Computed values

HISS gives a (101) thin film of In₄CuNi (~7 Å thick ({111} of the parent cubic lattice), outermost In replaced by Au) a calculated band gap of 0.00 eV.

r²SCAN+D3(BJ) gives an atomically thin sheet of MoTaSe₄ [Pm] (2 ML) a calculated band gap of 0.00 eV.